* NaLaSiSe4 (space group Ama2): r2SCAN+rVV10 density 4.63 g/cm³, energy above competing phases -9 meV/atom, cohesive energy 4.41 eV/atom
* Ag6Cr2O9 (space group Fm-3m): r2SCAN+U density 6.14 g/cm³